First-principles data

Ba7MgTa16O48 (Cm); B3LYP; density: 6.72 g/cm³; energy above competing phases: 21 meV/atom
Mg8Cd16Zn7MoSe32 (C2); r2SCAN+rVV10; volume: 26.3 Å³ per atom
DyScPtCu (Pmc21); r²SCAN; bulk modulus: 100 GPa
Au5Sn (R32); r2SCAN+rVV10 (remark: with most of the surface rearranged); elongation of the equilibrium shape: 1.09; flatness of the equilibrium shape: 1; share of the equilibrium shape on its main form of face: 25 %; mean surface energy of the equilibrium shape: 0.997 J/m²; formation energy of a 5 nm particle: 0.122 eV per atom; sphericity of the equilibrium shape: 0.96
CoAl2O4 (Fd-3m); r2SCAN+U, with HSE06's ε∞; highest vibration at Γ, with the longitudinal shift: 832 cm⁻¹
Sc3HfN4 (Cmmm), interstitial Cl; r²SCAN; volume that one added Cl atom takes up: 22.1 Å³; change of the cell's net moment with one Cl atom added: 0.00 μB
barium magnesium niobium oxide (Ba3MgNb2O9) (P-3m1); r2SCAN+rVV10; net magnetic moment: 0.00 μB per atom
Cu2HgSe3 (Cc); r2SCAN+rVV10; volume: 22.4 Å³ per atom
Ti2Ge3Si (C2221); r²SCAN; mean energy of a set of vacancies: 1.81 eV
La3PbO (Pm-3m); r2SCAN+rVV10; volume: 25.8 Å³ per atom
B3 magnesium telluride; derived from r2SCAN+rVV10, and from the RPA on the lowest face (on RPBE's orbitals, with r2SCAN+rVV10's relaxation); Griffith toughness by the RPA: 0.177 MPa √m
CuNb2Te4 (Pm); r2SCAN+rVV10; shear modulus: 34 GPa; Young's modulus: 86 GPa